DFT results

When an orthorhombic CuScY(001) slab [Pnma, #62] (outermost layer Y, subsurface Cu) is calculated with r²SCAN, the isotropic surface stress f (tensile positive) is 1.2 N/m. When a substitutional F impurity at the Se site in argyrodite Cu$_{8}$Se$_{6}$Si [Pmn2$_{1}$, #31] (Wyckoff position 2a at (0, 0.5, 0.61), chemical potentials most favourable to the defect) is calculated with r²SCAN with HSE06 band edges (remark: By its imaginary polar vibration the perfect crystal would distort at 0 K, and these numbers are for the undistorted form), the defect formation energy of the +1 charge state for E$_{F}$ at the valence band edge is 0.10 eV and the defect formation energy of the -1 charge state for E$_{F}$ at the valence band edge is 2.40 eV. We ran r²SCAN on the random-alloy phase of Cu$_{3}$VPO$_{8}$ [P$\bar{1}$, #2] and found that its enthalpy of formation is -1.68 eV atom⁻¹. When Cu on Be's site in RbBe2P3O10 [C2/c] is calculated with r²SCAN with HSE06 band edges, the unpaired electron number in the q = +1 state is 2, the unpaired electron number in the q = 0 state is 1 and the unpaired electron number in the q = -1 state is 0.00. When a monoclinic RbMnF$_{4}$·H$_{2}$O(10$\bar{1}$) slab [C2/c, #15] (outermost layer H, subsurface HO) is calculated with r²SCAN+U, the local magnetic moment of the topmost Mn atoms is 3.23 μ_B. When a substitutional F impurity at the Se site in tetragonal Ga$_{2}$Se$_{4}$Zn [P$\bar{4}$2m, #111] is calculated with HSE06 (remark: further charges may be stable), the charge-state transition level (+/−) referenced to the VBM is 1.81 eV and the charge-state transition level (+/−) under the CBM is 0.37 eV. When the (001) surface of LaRhGe2 [Cmcm] (ending in LaRhGe2 over LaRhGe2) is calculated with r²SCAN, the surface energy per unit area is 1.12 J m-2. We ran r²SCAN+U on inverse spinel Ga$_{2}$NiO$_{4}$ [Imma, #74] and found that its energy above hull (E$_{hull}$) is 6 meV atom⁻¹ and its crystal density is 6.16 g/cm^3. When a tetragonal GaSb$_{2}$Ti$_{5}$(100) slab [I4/mcm, #140] (outermost layer Ti, subsurface Sb) is calculated with r²SCAN, the E$_{vac}$ − E$_{F}$ is 4.21 eV. We ran r²SCAN on Si on Hf's site next to a vacancy of Hf in HfSiO4 [I41/amd] and found that its association energy for (Si$_\text{Hf}$-V$_\text{Hf}$)[0] formed from Si$_\text{Hf}$[0] + V$_\text{Hf}$[0] (positive if bound) is 2.29 eV, its association energy for (Si$_\text{Hf}$-V$_\text{Hf}$)[−] formed from Si$_\text{Hf}$[0] + V$_\text{Hf}$[−] (positive if bound) is 2.66 eV and its association energy for (Si$_\text{Hf}$-V$_\text{Hf}$)[2−] formed from Si$_\text{Hf}$[0] + V$_\text{Hf}$[2−] (positive if bound) is 2.77 eV. We ran r²SCAN on a neutral Ca vacancy in Ca13Al14 [C2/m] (site 2a at 0 0 0, Ca-rich) and found that its defect formation energy without geometry optimisation is 1.51 eV. We ran HSE06 on a H interstitial in rhombohedral ordered Mg$_{0.8}$Zn$_{0.2}$Se [R3m, #160] and found that its charge-state transition level (+/−) referenced to the VBM is 1.69 eV and its charge-state transition level (+/−) under the CBM is 1.36 eV.